Simulation summary

bare Ru(0001) surface, surface Ru atom (bonded to H and 9 Ru; level with the adsorbate-free surface's top heavy atom; one of 3 alike) beside reacted HBr (split into Br (on Ru) and H (on Ru)), surface concentration Γ = 0.99 nm⁻² by RPBE ΔSCF on r2SCAN+rVV10 geometries (remark: other products may be lower) -> Ru 3d5/2 core-level binding energy relative to EF (calibrated against one experimental peak) 279.69 eV, ΔBE(Ru 3d5/2) vs. the substrate peak -0.30 eV